## rhombohedral As2 Ga2 Mg1 S4 (R-3m)
r2SCAN+rVV10 results
heat of formation: -0.83 eV/atom

## monoclinic Hf2 O16 Ta2 Zn1 Zr3 (P2_1)
r²SCAN results
G-modulus: 104 GPa
elastic modulus: 270 GPa

## trigonal rubidium tellurite (P-3), (0001) slab
r²SCAN results
remark: may be polar
surface energy per unit area: 0.49 J m-2

## NF3 (Fd-3), (531) surface
r2SCAN+rVV10 results
remark: perhaps lowered by a distortion
surface energy per unit area: 0.04 J m-2

## cubic Ni20 P6 Ti3 (Fm-3m)
GGA-PBEsol results
bulk modulus K: 219 GPa

## monoclinic Cr1 N12 Sn5 Zn5 (Pc)
r²SCAN results
volume per atom: 13.6 A^3/atom

## SnO (P31c), (10-12) surface
r2SCAN+rVV10 results
surface energy per unit area: 0.53 J m-2

## tetragonal Ga2 Hg1 Sb4 Si1 (I-42m)
r²SCAN results
volume per atom: 29.6 A^3/atom

## hexagonal B1 Be6 Co2 (P-62m)
r²SCAN results
volume per atom: 8.2 A^3/atom

## monoclinic Ga2 O7 Pt2 (C2/m)
r²SCAN results
volume per atom: 13.3 A^3/atom

## monoclinic Ga2 Ge1 O5 (C2/m)
r²SCAN results
net spin moment: 0.00 μB per atom

## CaNb2O6 (P-3)
HSE06 results
computed minimum direct band gap: 5.39 eV
computed E_gap with SO coupling: 5.39 eV